First-principles data

According to r2SCAN+rVV10, AlEt3 adsorbed on W(110), with half a layer of O in threefold hollows (2×1) (molecular adsorption, coverage 0.88 nm⁻²) (remark: not checked against measurements; counts from the monomer, though the vapour can be largely dimers; at best metastable, as a reacted form is lower in r2SCAN+rVV10) has an adsorption energy (negative if bound) of -1.58 eV.